Simulation summary

## wolframite-type GaTaO4 (No. 13)
MACE-MPA-0 (machine-learned potential) results
polycrystalline shear modulus in the Voigt-Reuss-Hill approximation: 81.21 GPa
E_Hill: 212.6 GPa
VRH Poisson's ratio: 0.309

## CuTa2O6 (No. 2), (100) facet, 10.9 Å thick film
r²SCAN results
remark: not the ground state
max. atomic spin moment ms: 0.700 μB